Computed values

With revTPSS, we obtain for the (10-11) trigonal Te surface (P3_121, #152) (d_slab = 17.9 Å) (remark: doubtful: it includes the strain energy of another functional's geometry) a surface energy of 0.5 J/m².
Calculations on Ta2Nb2AsP3 (Cm, #8) with PET-OMat-S (machine-learned potential) yield a K_0 of 193 GPa.